Simulation summary

## Nb4InC2Sb (P-6m2)
r²SCAN results
heat of formation: -0.49 eV/atom

## K4CuZn3F12 (Im-3m)
r²SCAN results
heat of formation: -2.71 eV/atom